DFT results

crystal & case & method & remark & isotropic ¹⁷O hyperfine coupling a [MHz] & axial ¹⁷O hyperfine coupling b (A∥ = a + 2b) [MHz] & quadrupole coupling eQVzz/h of ¹⁷O [MHz] & net spin on the atom (in its Voronoi cell) [electrons] \\
\hline
monoclinic hafnium oxide & substitutional Hg on the Hf site, charge -3, spin 1/2, about C1 symmetry, nucleus: O with 3 Hf at 2.03 to 2.15 Å, 2.55 Å from the atom with the most spin & PBEsol on HSE06 geometries & this charge is never the stable one & -58.4 & -4.55 & -0.96 & 0.054 \\